DFT results

formula & functional & remark & result \\
\hline
PbZrO3/LaIn0.25Sc0.75O3 heterostructure grown on PbZrO3(001) & a dielectric-dependent hybrid+SOC & - & hole barrier from the first layer into the second 0.768 eV; computed first layer's gap 3.495 eV; computed second layer's gap 6.292 eV \\
β-Al0.5Ga1.5O3/β-Al0.75Ga1.25O3 on β-Al0.5Ga1.5O3(010) & a dielectric-dependent hybrid+SOC & - & electron barrier from the first layer into the second 0.292 eV; computed first layer's gap 5.583 eV; computed second layer's gap 5.912 eV \\
F-43m InSb(110) on Pm-3m KMnF3(110) & r2SCAN+rVV10 with HSE06 band edges & - & valence offset (film less substrate) 2.36 eV; conduction offset (film less substrate) -2.62 eV \\
a-Al0.7Si0.3O1.2N0.3/4H-SiC heterojunction & dielectric-dependent PBE0 & a learned potential made the glass & computed insulator gap 6.469 eV \\
KTaO3/LaScO3 heterostructure grown on KTaO3(001) & a dielectric-dependent hybrid+SOC & this method failed a lab check: barrier for electrons & electron barrier from the first layer into the second 2.553 eV \\
β-In0.5Al1.5O3/β-Ga1.75Al0.25O3 heterostructure grown on β-Ga1.75Al0.25O3(010) & a dielectric-dependent hybrid+SOC & - & electron barrier from the first layer into the second -0.549 eV; computed first layer's gap 6.114 eV; computed second layer's gap 5.310 eV \\
MAX-phase Zr2InN(0001) on a cubic Cu3TaSe4(110) substrate & r2SCAN+rVV10 & - & shortest distance across 2.56 Å; interface dipole -0.58 eV \\
orthorhombic FeP2(010) on an orthorhombic Na2PtO2(011) substrate & r2SCAN+rVV10 & - & work of separation 0.68 J/m²; shortest distance across 2.85 Å; interface dipole 2.81 eV \\
cubic InP(100) on a tetragonal Pb2ZrTiO6(110) [perovskite (100)] substrate & r2SCAN+rVV10 & - & work of separation 1.14 J/m²; shortest distance across 2.13 Å; interface dipole 0.50 eV \\
interface between IrGa and diamond(110) & r²SCAN & - & interface energy 3.46 J/m² \\
Be on InP(110) & r2SCAN with HSE06 band edges & this method failed a lab check: a barrier's change between two contacts on one III–V crystal; this method failed a lab check: a barrier's change between two nitrides or other such compounds on Si or Ge & electron barrier -0.08 eV; hole barrier 1.42 eV \\
Mo(110)/single-layer WSSe (Se side down) contact & r2SCAN+rVV10 & - & unrelaxed work of separation 1.379 J/m²; spacing 2.532 Å; work function of the contact 4.677 eV; change of vacuum level on adding the sheet 0.169 eV \\